ZnInGaO4 in R3m, Nb on In's site, ordered model, charge +2 | PBEsol (partly with r²SCAN force constants) + T-matrix (remark: not checked against measurements; the defect's scattering is probably a little low; a charged defect's resonance can depend on the cell's size; the change in the bonds probably reaches beyond the atoms calculated; the real, disordered material conducts heat much less well) | lowest resonance frequency of phonon scattering from scattering phase shifts, sharp and broad resonances alike: 1.9 THz
the aqueous cleavage of the Si-Si bond of SiF3-SiF3 (a cluster model of silicon) by OH⁻, 3 further explicit waters, etchant at 1 mol/L, associative path | ωB97M-V/SMD//B3LYP-D4 (remark: this method missed its lab check) | ΔG of the reactant complex vs. separated reactants (25 °C): 32.0 kJ/mol | free energy of TS1 (Si–O formation with H transfer) relative to the isolated reactants at 25 °C: 35.5 kJ/mol | free energy of intermediate 1 (adduct) at 25 °C with respect to the separated reactants: -118.5 kJ/mol | Gibbs free energy ΔG at 25 °C of the second transition state, in which the Si–Si bond breaks, referenced to infinitely separated reactants: -86.0 kJ/mol | relative free energy of the bond-cleaved second intermediate bearing a new group on its center (25 °C, sum of isolated reactants set to zero): -96.7 kJ/mol | relative free energy ΔG of the bond-cleaved intermediate Int3 bearing a new group on the centre at 25 °C (separated reactants taken as zero): -100.3 kJ/mol
amorphous mixed oxide of indium, gallium and zinc in the atomic proportions 5:1:3, O atom (bonded to 2 In and 2 Zn; 3.37 Å from the defect) at interstitial H (charge +1; as a hydroxyl; nearest metals Ga at 2.5 Å, In at 2.6 Å, In at 2.6 Å, In at 2.9 Å and In at 3.1 Å) | LAK on r²SCAN geometries (remark: such values missed their lab check; a learned potential made the glass) | NQCC C_Q for ¹⁷O: 2.33 MHz
gaseous In(OH)3, name: trihydroxoindium | binary-encounter-Bethe (BEB) theory on G0W0 levels//ωB97X-D3(BJ) (remark: not checked against measurements) | electron impact energy at maximum σ<sub>ion</sub>: 94 eV
rocksalt (RS) AlN supercell with substitutional doping of 2.08 Ca per 100 cations and 2.08 O per 100 anions, stress-free, one quasi-random Al47CaN47O cell | HSE06 on r²SCAN+rVV10 geometries (remark: this method missed its lab check) | theoretical band gap E<sub>g</sub> (counting any defect levels): 5.86 eV
BN in F-43m, C on N's site next to interstitial H, charge -1, spin 1/2, about Cs symmetry, nucleus: N with 1 H at 1.04 Å and 3 B at 1.53 Å, 2.38 Å from the atom with the most spin | DD-PBE0 on HSE06 geometries (remark: this charge is never the stable one) | isotropic part of the nitrogen-14 hyperfine tensor: 38.0 MHz | ¹⁴N dipolar HFCC A<sub>dip</sub> (A∥ = A<sub>iso</sub> + 2A_dip): 3.55 MHz | atomic spin population (Voronoi partitioning): 0.059 electrons
α-quartz SiO<sub>2</sub> in #154, silicon-site technetium (TcSi), charge -1, spin 2, about C2 symmetry, nucleus: Si with 4 O at 1.58 to 1.63 Å, 3.19 Å from the atom with the most spin, mean of 2 alike | r²SCAN on HSE06 geometries (remark: the isotropic part lacks core polarization) | isotropic hyperfine interaction with the ²⁹Si nucleus: -6.39 MHz | ²⁹Si anisotropic hyperfine parameter b (with A∥ = a + 2b): -0.69 MHz
bare RuAl(110), ordered monolayer of the amine C10H6F17N (R-NH2 → RNH2*, R = 1H,1H,2H,2H-perfluorodecyl), 2.66 molecules per nm², 1 per cell | optB88-vdW on rev-vdW-DF2 geometries (remark: not checked against measurements; r2SCAN+rVV10's magnetism here may be an artefact; noisy by about 0.05 eV) | bare-substrate work function: 4.91 eV
6-coordinate surface site on α-AlF<sub>3</sub>(01-12), reaction AlBr* + F* + SiBr4(g) → AlBr2* + SiFBr3(g) at a top Al atom (originally bonded to 6 F), 1.92 nm² cell | r²SCAN+rVV10 (remark: not checked against measurements; a state may be metastable) | ligand uptake energy (negative = exothermic): 0.35 eV
MgZnO2 (Pmc21) with Sb on 6.25% of the Zn sites (1.3×10²¹ cm⁻³), ordered alloy, periodic array of neutral dopants, at the undoped r2SCAN lattice, site symmetry m, no spin-orbit coupling | TASK on r²SCAN geometries (remark: the same calculation in HSE06 missed its lab check; another form is close in energy, and other methods may prefer it; the band is ill-defined, so it's taken as rigid; the Fermi level is uncertain; dopant states pin the Fermi level, so the carrier count is an estimate) | Fermi energy measured from the top of the valence band: 4.715 eV | shift of the absorption edge to higher energy: 0.944 eV
amorphous ternary oxide containing gallium and zinc in a mole ratio of 1 to 2, Zn atom (bonded to 4 O; to 3 O without the defect; 2.75 Å from the defect) at interstitial H (charge +1; as a hydroxyl; nearest metals Zn at 2.3 Å, Zn at 2.4 Å, Ga at 2.5 Å, Zn at 2.8 Å and Zn at 3.0 Å) | DFT-r2SCAN (remark: not checked against measurements; a learned potential made the glass; without the cell's charged background, about 0.2 eV higher per unit of positive charge; with the core hole its sign may differ) | initial-state zinc 1s core-electron binding energy minus its mean value in the film without defects: 0.33 eV | initial-state Zn 1s core-level shift (CLS) from the same atom's binding energy in the pristine structure: -0.01 eV
reaction Ta(NH3)(Cp)* → Ta(NH3)* + (Cp)* on N-terminated ε-TaN(10-11) | harmonic transition-state theory on optB88-vdW//rev-vdW-DF2 (remark: the same calculation in rev-vdW-DF2 missed its lab check on barriers; the barrier may be far too high, as the path may not begin at the reactant's lowest pose; DFT didn't follow the whole path) | log10 k<sub>f</sub>(200 °C) in s⁻¹: 1.6 | log10 k<sub>f</sub>(300 °C) in s⁻¹: 4.0 | log10 k<sub>f</sub>(400 °C) in s⁻¹: 5.7 | log10(k<sub>rev</sub>/s⁻¹) at 300 °C, per site at unit coverages: 8.3